Crystal & Space group & System & Functional & Remark & Result & observed \\
\hline
anatase titanium dioxide(101) & I4₁/amd & 10.5 Å film & DFT-r2SCAN & - & electron affinity 4.89 eV & TiO2 (anatase, I41/amd): electron affinity = 3.9 eV \\
RuRhPt₂Al₄ & P4mm & neutral vacant Al site (Va_Al) (next to 6 Al, 4 Pt and 4 Ru), 32-atom cell & DFT-r2SCAN & - & near-Fermi-level density of states (DOS, window half-width ≈ 0.4 eV) 0.325 states/eV per atom & - \\
In₄Al₂NP₅ & Pm & Ge-on-P substitution (Ge_P) (site 4 of 5), 1 in 10 & DFT-r2SCAN & - & cell parameter a 6.849 Å; length of lattice vector b 3.956 Å; lattice parameter c 9.852 Å; ⟨d⟩ from the doped site to its 4 NNs 2.538 Å; volume change per atom 0.876 % & - \\
Rh2Ni5Al7 & P2/m & neutral Al-on-Ni antisite (site 2 of 3), 28-atom cell & DFT-PBEsol & - & near-Fermi-level density of states (DOS, window half-width ≈ 0.4 eV) 0.398 states/eV per atom & - \\
Co₅Ga₃Sn₂ & P2₁/m & neutral interstitial Sn (Snᵢ), 40-atom cell, from the pure elements & DFT-r2SCAN & doubtful: two programs disagree under PBEsol & ΔEf 1.70 eV & - \\
Ag₉Cu(101) & P4/mmm & 11.3 Å film & HSEsol & doubtful: it includes the strain energy of another functional's geometry & E_surf 1.15 J/m2 & - \\
LaHg₂ & - & (112̄0) surface slab, about 8 Å thick, with Ga for the outermost Hg & DFT-PBEsol & - & average nearest-neighbor distance 2.998 Å; out-of-plane distance between the outermost atoms 4.929 Å; nearest-neighbour distance from a substitution site to the rest of the slab 2.834 Å & - \\
BaAu₂P₄ & Fddd & Sn-on-P substitution (Sn_P), 1 in 16 & r2SCAN+rVV10 & - & substitutional energy 1.23 eV & - \\